Computed values

Within PBEsol+D3, Al2Cl2IBr3 in P1 (remark: doubtful: it includes the strain energy of another functional's geometry) is found to have an energy of mixing ΔE_mix (reference states: AlClBr2 and AlClI2, both in space group P1) of 6.638 meV atom⁻¹.